Q: What does HISS+SOC give for BeAg2TiSe4 in I-4?
A: The electron effective mass is 1.00 m₀.

Q: What does PBEsol give for La2AuAg3 in Pmm2, No. 25 (at p = 2 GPa)?
A: The frequency of the lowest Γ-point optical mode (negative values denote imaginary frequencies) is 56.03 1/cm.

Q: What does B1WC give for Ba2Sr2AsSbBr2 in P2/m, No. 10?
A: The theoretical VBM–CBM gap is 1.59 eV.

Q: What does PBEsol give for Ga5Al3Sb4As4 in Amm2, No. 38?
A: The volume is 25.7 Å3/atom.

Q: What does r2SCAN give for Sn2ClF5 in I4mm?
A: The frequency of the lowest Γ-point optical mode (negative values denote imaginary frequencies) is -43.26 1/cm, the average electronic part of the relative permittivity is 2.622, the n_∞ (orientational average) is 1.619 and the linear birefringence (e-ray index minus o-ray index) is 0.139.

Task: estimate the PET-OMAD-S (machine-learned potential) result for ordered AlAs0.5Sb0.5 in Pmn2_1, No. 31 (at p = 3 GPa).
Answer: orientation-averaged phonon thermal conductivity at 300 K 18.62 W/mK and directionally averaged lattice thermal conductivity at 300 K without isotope scattering 18.82 W/mK

Q: What does HISS give for In2ZnSiN4 in Pm, No. 6?
A: The volume is 12.9 Å3/atom.

Task: estimate the PET-OMAD-S (machine-learned potential) result for V2Nb2CN3 in P4mm, No. 99.
Answer: volume 9.7 Å3/atom

Task: estimate the PBEsol result for NaLiTeO4 in I-4 (remark: without LO-TO splitting).
Answer: maximum zone-center phonon frequency (no LO-TO splitting) 769 1/cm

Task: estimate the r2SCAN+D3(BJ)-ATM result for La2SnSe4 in C2/m (remark: doubtful).
Answer: electron effective mass 0.57 m₀

Q: What does SCAN+rVV10 give for Pt3TeS5 in Cm?
A: The volume is 19.9 Å3/atom.

Q: What does PET-OMat-S (machine-learned potential) give for Ti8Mo2CoNi in I4/mmm, No. 139?
A: The E_f is -0.15 eV/atom.

Task: estimate the PBEsol result for ordered Ga0.75Al0.25Sb in Amm2, No. 38 (+1.2% axial strain in the [001] direction).
Answer: volume 28.8 Å3/atom

Task: estimate the GAM result for ScCoIr2B2 in Cccm, No. 66 ((010) biaxial strain, ε = -2%).
Answer: volume 11.6 Å3/atom

Q: What does PET-OMat-S (machine-learned potential) give for CaZnSSe in P-4m2, No. 115?
A: The elastic stiffness constant C44 is 4.39 GPa, the Poisson's ratio (Hill) is 0.413, the polycrystalline longitudinal sound velocity is 4.165 km s⁻¹, the polycrystalline transverse sound velocity is 1.606 km s⁻¹ and the θ_D from elastic constants is 180.1 K.

Task: estimate the MACE-MPA-0 (machine-learned potential) result for Pt3Sn4 in C2/m, No. 12.
Answer: E_f -0.49 eV/atom